When Cu_Au in LaAuSi (#194) (25% Cu doping) is calculated with HSE12s+SOC, the D(E) averaged from about 0.4 eV below to about 0.4 eV above EF is 0.424 states/eV per atom.

We ran r2SCAN-L on La substituting for Ca (next to 4 Au and 3 Pt) in Ca2PtAu (Amm2) (1 in 12) and found that its D(E) averaged from about 0.4 eV below to about 0.4 eV above EF is 0.412 states/eV per atom.

When WNiSi (Pnma) is calculated with BEEF-vdW, the D(E) averaged from about 0.4 eV below to about 0.4 eV above EF is 0.510 states/eV per atom.

We ran r2SCAN+D3(BJ)-ATM on V3S4 (#176) and found that its D(E) averaged from about 0.4 eV below to about 0.4 eV above EF is 0.506 states/eV per atom.

When Li_Sn in A15 Ta3Sn (sublattice concentration 1/8) is calculated with HSE06, the D(E) averaged from about 0.4 eV below to about 0.4 eV above EF is 0.858 states/eV per atom.

When Va_Ca^{0} in Sr2CaAg2 (#127) (30-atom supercell) is calculated with BEEF-vdW, the D(E) averaged from about 0.4 eV below to about 0.4 eV above EF is 0.674 states/eV per atom.

We ran GGA-PBEsol on Rh_Sn^{0} (4-fold site) in SrRh2Sn2 (#129) (30-atom supercell) and found that its D(E) averaged from about 0.4 eV below to about 0.4 eV above EF is 0.592 states/eV per atom.

When a neutral As vacancy (site 3 of 3) in Ga7AlN5As3 (Cm) (32-atom cell) is calculated with LDA, the D(E) averaged from about 0.4 eV below to about 0.4 eV above EF is 0.133 states/eV per atom.